rev-vdW-DF2 gives the band of the C-C stretch of CH2 bonded to two C (mixed with the bend of CH bonded to two C and Ir; 2 modes per cell) at the reacting site after the step O-H* + Ir(MeCp)(chd) → O-Ir(chd)* + MeCpH (chd = 1,3-cyclohexadiene) on SiO2(101) (α-cristobalite, 4.9 single silanols/nm²) (in-plane cell area of 1.6 nm²) (remark: such values missed their lab check in r2SCAN+rVV10; the product may have lower forms) an intensity-weighted centroid of the harmonic frequencies of 853 cm-1.
r2SCAN+rVV10 gives the band of the scissor of CH2 bonded to two C (mixed with the antisymmetric deformation of CH3 bonded to C; one mode per cell) at the reacting site after the step O-H* + Si(nPr)Cl3 → O-Si(nPr)Cl2* + HCl on hydroxylated (-111) surface of monoclinic HfO2 with 2.3 terminal OH/nm² and 2.3 bridging OH/nm² (in-plane cell area of 1.3 nm²) (remark: such values missed their lab check in r2SCAN+rVV10; the product may have lower forms) a harm. freq. of 1480 cm-1.